Calculated properties

r2SCAN+rVV10 predicts that Sr2ZnBiSb [Cmc21, #36] has a hole mass (along a) of 0.34 m_e, a hole mass (along c) of 0.45 m_e and a hole mass (along b) of 0.51 m_e.
r2SCAN+rVV10 predicts that C16H9F4IN4O [P-1] has a mean Bader charge (C) of 0.36 e, a mean Bader charge (H) of 0.16 e, a mean Bader charge (O) of -1.22 e, a mean Bader charge (N) of -0.89 e, a mean Bader charge (I) of 0.27 e and a mean Bader charge (F) of -0.68 e.
DFT-r2SCAN gives Rh3B2 [Fdd2, #43] a states at the Fermi level per eV per atom of its element (Rh 4d) of 0.62 and a states at the Fermi level per eV per atom of its element (B 2p) of 0.12.
DFT-r2SCAN predicts that Sr3Au4Sn4 [Immm, #71] has a unscreened plasma energy of free electrons of 4.24 eV, a least unscreened plasma energy over polarisations of 2.50 eV, a lowest plasmon of 11.55 eV, a plasmonic quality −ε1/ε2 at 633 nm of 0.51, a sunlight absorbed by an opaque piece of 40 % and a daylight through a 10 nm film of 39 %.